Calculated properties

| Crystal | Symmetry | System | Method | Remark | Result | lab value |
|---|---|---|---|---|---|---|
| K2TiS3 | C2/c | - | HSE | - | theoretical largest E_g near the Fermi energy 2.193 eV; theoretical HOMO-LUMO energy gap ΔE_HL 2.193 eV | - |
| perovskite KVF3 | Pm-3m | Sr substituting for K, 1 in 8 | HSE | not the ground state; doubtful: the moment doesn't fit the electron count, so bands are partly filled on this k-mesh | theoretical largest E_g near the Fermi energy 2.676 eV; theoretical HOMO-LUMO energy gap ΔE_HL 0.000 eV; net magnetic moment of the simulation cell (spin only) 24.75 Bohr magnetons; largest on-site spin moment 2.446 Bohr magnetons | - |
| LaYCu2O4 | P-3m1 | - | DD-r2SCANH | - | theoretical largest E_g near the Fermi energy 4.482 eV; theoretical HOMO-LUMO energy gap ΔE_HL 4.482 eV | - |
| orthorhombic BaSi2 | - | - | EV93 | - | theoretical largest E_g near the Fermi energy 1.056 eV; theoretical HOMO-LUMO energy gap ΔE_HL 1.056 eV | band gap 1.3 eV (orthorhombic, BaSi2 type, 300 K, indirect; one of two listed values) |